Computed values

Li3SbSe4 [I-42m]
functional: DFT (PBEsol)
E_form: -0.73 eV atom⁻¹

Ni2AgIn3 [Cmmm]
functional: MACE-MPA-0 (machine-learned potential)
frequency of the lowest Γ-point optical mode (negative values denote imaginary frequencies): 55.19 cm⁻¹

Cd2Zn5STe6 [R3m]
functional: PET-OMat-S (machine-learned potential)
volume: 30.0 Å^3/atom

RbSrMgIn [F-43m]
functional: r2SCAN+rVV10
near-Fermi-level density of states (DOS, window half-width ≈ 0.2 eV): 0.920 states/eV per atom
mean Fermi velocity ⟨v_F⟩: 4.379 10⁵ m/s

Cs2Na2SeTe [P4mm]
functional: r2SCAN meta-GGA
calculated VBM–CBM gap: 2.57 eV

Cd3ZnSe4 [I-42m]
functional: r2SCAN+rVV10+SOC
volume: 26.7 Å^3/atom

Mg2B [R-3m]
functional: r2SCAN+D3(BJ)
near-Fermi-level density of states (DOS, window half-width ≈ 0.2 eV): 0.290 states/eV per atom
orientationally averaged unscreened plasma frequency: 5.919 eV
intraband plasma energy for polarisation parallel to the basal plane: 6.280 eV
intraband plasma frequency ω_p (E ∥ c): 5.124 eV
⟨ρλ⟩ (orientational average): 13.51 10⁻¹⁶ Ω m²
in-plane ρλ product: 12.47 10⁻¹⁶ Ω m²

Mg3PBr3 [Pm-3m]
functional: PET-OMAD-S (machine-learned potential)
remark: without LO-TO splitting
highest Γ-point phonon frequency: 250 cm⁻¹